According to LAK on r²SCAN geometries, an O atom (bonded to 1 In, 1 Ga and 1 Zn at 1.79 to 2.11 Å) in low-density non-crystalline InGaZnO4 (mass density 4.75 g/cm³) (defect-free quenched configuration #5) (remark: such values missed their lab check; a learned potential made the glass) has a C_Q(¹⁷O) of 4.78 MHz.